Calculated properties

With r²SCAN+U+rVV10, we obtain for NaMnO2 (space group C2/m) a formation energy of -2.01 eV/atom.

With DFT-PBE, we obtain for GeAs2O4F2 (space group C2/c) a formation energy of -1.62 eV/atom.

Calculations on AuCl (space group I41/amd) with r²SCAN+D4 yield a net magnetic moment of 0.00 μB/atom.

Calculations on Fe2ClF5 (space group Imm2) with r²SCAN+U yield a largest atomic moment of 4.03 μB, a magnetisation of 0.00 T and a lead of parallel spins over the best other order of -136 meV per magnetic atom.

With DFT (r2SCAN), we obtain for AgCo3CrSe5 (space group R3m) a volume of 21.2 Å³/atom.

With DFT (r2SCAN), we obtain for PbTh2O4F2 (space group P-3m1) a density of 9.26 g/cm³, an energy above competing phases of 31 meV/atom and a cohesive energy of 6.71 eV/atom.

With r²SCAN+U, we obtain for BeTi2O3 (space group Amm2) (non-spin-polarized) a bulk modulus of 207 GPa.

Calculations on SrOs2As2 (space group I4/mmm) with DFT (r2SCAN) yield a formation energy of -0.41 eV/atom.

Calculations on NaNd2OsO6 (space group P21/c) with DFT (r2SCAN) yield a formation energy of -2.60 eV/atom.

Calculations on ZrI3 (space group Pmmn) with r²SCAN+rVV10 yield a net magnetic moment of 0.00 μB/atom.

With r²SCAN+rVV10, we obtain for NiSO4 (space group Cmcm) a formation energy of -1.46 eV/atom. Experiment gives it a formation enthalpy of -889.1 kJ/mol (298 K).

With DD-RSH-CAM with spin-orbit coupling, we obtain for Cs2K3AgAs2 (space group R3m) a theoretical band gap of 1.85 eV.